Computed values

stishovite (silicon(IV) oxide) [P4$_2$/mnm, no. 136]
functional: MACE-MPA-0 (machine-learned potential)
energy relative to the Ima2 phase: 199.8 meV atom⁻¹